H₃O⁺-assisted hydrolysis of SiF₃–N(CH₃)₂ (a cluster mimicking SiCN) at the Si–N bond in water (3 further explicit waters, etchant at 1 mol/L, associative path) was studied in ωB97M-V/SMD//B3LYP-D4 (remark: this method missed its lab check; the change with temperature is unreliable; ωB97M-V's Si-N barriers are far below those from measured etch rates), where its Gibbs energy barrier at 80 °C (largest rise from the reactants or any minimum reached first, even off the path) equals 59.1 kJ/mol, its log10 of the Eyring rate per bond in s⁻¹ (80 °C, 1 mol/L of etchant) equals 4.1, its Gibbs energy barrier at 160 °C (largest rise from the reactants or any minimum reached first, even off the path) equals 71.2 kJ/mol and its log10 of the Eyring rate per bond in s⁻¹ (160 °C, 1 mol/L of etchant) equals 4.4.
Within ωB97M-V/SMD//B3LYP-D4, the aqueous cleavage of the Si-O bond of Si(SiH3)3-OH (a cluster model of silicon) by acid hydrolysis with H3O⁺ (3 further explicit waters, etchant at 1 mol/L, associative path) (remark: this method missed its lab check; the change with temperature is unreliable; rough, as its top isn't a saddle; probably too high, as the hydronium must stay beside the bond) is found to have a Gibbs energy barrier at 80 °C (largest rise from the reactants or any minimum reached first) of 81.3 kJ/mol, a log10 of the Eyring rate per bond in s⁻¹ (80 °C, 1 mol/L of etchant) of 0.8, a Gibbs energy barrier at 160 °C (largest rise from the reactants or any minimum reached first) of 97.2 kJ/mol and a log10 of the Eyring rate per bond in s⁻¹ (160 °C, 1 mol/L of etchant) of 1.2.
Within ωB97M-V/SMD//B3LYP-D4, the rupture of the Si–Si bond in SiH(SiH₃)F-SiH₃ (a cluster representing silicon) by hydrolysis in aqueous medium with NH₃ as promoter (3 further explicit waters, etchant at 1 mol/L, associative path) (remark: this method missed its lab check; the change with temperature is unreliable) is found to have a Gibbs energy barrier at 80 °C (largest rise from the reactants or any minimum reached first) of 57.5 kJ/mol and a log10 of the Eyring rate per bond in s⁻¹ (80 °C, 1 mol/L of etchant) of 4.4.
Within ωB97M-V/SMD//B3LYP-D4, the aqueous hydrolysis of the silicon model compound SiH₂(SiH₃)-SiH₃ at the Si-Si bond (4 further explicit waters, in pure water, direct path with no adduct) (remark: this method missed its lab check; the change with temperature is unreliable) is found to have a Gibbs energy barrier at 80 °C (largest rise from the reactants or any minimum reached first) of 137.4 kJ/mol, a log10 of the Eyring rate per bond in s⁻¹ (80 °C, in pure water) of -7.4, a Gibbs energy barrier at 160 °C (largest rise from the reactants or any minimum reached first) of 151.1 kJ/mol and a log10 of the Eyring rate per bond in s⁻¹ (160 °C, in pure water) of -5.3.
the aqueous cleavage of the Si-H bond of SiH(NH2)2-H (a cluster model of hydrogen-rich nitride or polysilazane) by F⁻ (3 further explicit waters, etchant at 1 mol/L, associative path) was studied in ωB97M-V/SMD//B3LYP-D4 (remark: this method missed its lab check; the change with temperature is unreliable), where its Gibbs energy barrier at 80 °C (largest rise from the reactants or any minimum reached first) equals 99.8 kJ/mol and its log10 of the Eyring rate per bond in s⁻¹ (80 °C, 1 mol/L of etchant) equals -1.9.
Within ωB97M-V/SMD//B3LYP-D4, the aqueous cleavage of the Sn-O bond of Sn(OH)-OSnOH (a cluster model of SnO) by H2O2 (keeping its O-O bond) (3 further explicit waters, etchant at 1 mol/L, a path on which the metal first binds the new group) (remark: this method missed its lab check; the change with temperature is unreliable; the metal has fewer neighbors than in many solids, so may react far more easily than its film; the metal may hold too few waters; ωB97M-V's barriers on metals are below measured ones; forms with a further bridge, which can be much lower, were left out) is found to have a Gibbs energy barrier at 80 °C (largest rise from the reactants or any minimum reached first) of 39.3 kJ/mol and a log10 of the Eyring rate per bond in s⁻¹ (80 °C, 1 mol/L of etchant) of 7.1.
Si-O bond cleavage in Si(CH₂CH₂CF₃)(OH)₂-OSiH₃ by HF₂⁻ in water (cluster model of a low-k film or silane monolayer) (3 further explicit waters, etchant at 1 mol/L, associative path) was studied in ωB97M-V/SMD//B3LYP-D4 (remark: this method missed its lab check; the change with temperature is unreliable), where its Gibbs energy barrier at 80 °C (largest rise from the reactants or any minimum reached first) equals 63.2 kJ/mol and its log10 of the Eyring rate per bond in s⁻¹ (80 °C, 1 mol/L of etchant) equals 3.5.
Within ωB97M-V/SMD//B3LYP-D4, Si-O bond breaking by OH⁻ in the water-solvated Si(CH₃)(OH)₂-OSiH₃ cluster model of a low-permittivity organosilicate (6 further explicit waters, etchant at 1 mol/L, associative path) (remark: this method missed its lab check; the change with temperature is unreliable) is found to have a Gibbs energy barrier at 80 °C (largest rise from the reactants or any minimum reached first) of 62.4 kJ/mol and a log10 of the Eyring rate per bond in s⁻¹ (80 °C, 1 mol/L of etchant) of 3.6.
Within ωB97M-V/SMD//B3LYP-D4, the aqueous oxidation of the Si-B bond of SiF3-BH3⁻ (a cluster model of boron-doped silicon) by peracetic acid (3 further explicit waters, etchant at 1 mol/L, multistep oxidation) (remark: this method missed its lab check; the change with temperature is unreliable) is found to have a Gibbs energy barrier at 80 °C (largest rise from the reactants or any minimum reached first) of 127.3 kJ/mol and a log10 of the Eyring rate per bond in s⁻¹ (80 °C, 1 mol/L of etchant) of -6.0.
Within ωB97M-V/SMD//B3LYP-D4, the reaction of HBr with MoO₂(OH)–OMoO₂OH (model compound for MoO₃) that cleaves the Mo–O linkage in aqueous solution (3 further explicit waters, etchant at 1 mol/L, its parts already together, a path on which the metal first binds the new group) (remark: this method missed its lab check; the change with temperature is unreliable; the vibrations don't confirm a saddle; the metal has fewer neighbors than in many solids, so may react far more easily than its film; the metal may hold too few waters; ωB97M-V's barriers on metals are below measured ones; forms with a further bridge, which can be much lower, were left out) is found to have a Gibbs energy barrier at 80 °C (largest rise from the reactants or any minimum reached first) of 46.5 kJ/mol and a log10 of the Eyring rate per bond in s⁻¹ (80 °C, 1 mol/L of preassociated etchant) of 6.0.
peroxyacetic acid/HF oxidation of the Ge-Ge bond in GeH(GeH₃)(OH)-GeH₃, a cluster model of germanium, in water (3 further explicit waters, etchant at 1 mol/L, its parts already together, multistep oxidation) was studied in ωB97M-V/SMD//B3LYP-D4 (remark: this method missed its lab check; the change with temperature is unreliable; B3LYP-D4 and ωB97M-V disagree, so the saddle may be misplaced; probably too high, as this functional overestimates saddles with a long O-O bond; ωB97M-V's barriers for Ge and SiGe are far above those from measured etch rates), where its Gibbs energy barrier at 80 °C (largest rise from the reactants or any minimum reached first) equals 119.6 kJ/mol and its log10 of the Eyring rate per bond in s⁻¹ (80 °C, 1 mol/L of preassociated etchant) equals -4.8.
scission of the silicon–oxygen bond of Si(OH)₃-OB(OH)₂, a cluster model of borosilicate glass, by HF plus HCl in water (3 further explicit waters, etchant at 1 mol/L, its parts already together, associative path) was studied in ωB97M-V/SMD//B3LYP-D4 (remark: this method missed its lab check; the change with temperature is unreliable), where its Gibbs energy barrier at 80 °C (largest rise from the reactants or any minimum reached first) equals 62.8 kJ/mol and its log10 of the Eyring rate per bond in s⁻¹ (80 °C, 1 mol/L of preassociated etchant) equals 3.6.
Within ωB97M-V/SMD//B3LYP-D4, Si–O bond hydrolysis of Si(OH)₃-OH in water (4 further explicit waters, in pure water, associative path) (remark: this method missed its lab check; the change with temperature is unreliable) is found to have a Gibbs energy barrier at 80 °C (largest rise from the reactants or any minimum reached first) of 100.0 kJ/mol, a log10 of the Eyring rate per bond in s⁻¹ (80 °C, in pure water) of -1.9, a Gibbs energy barrier at 160 °C (largest rise from the reactants or any minimum reached first) of 117.9 kJ/mol and a log10 of the Eyring rate per bond in s⁻¹ (160 °C, in pure water) of -1.3.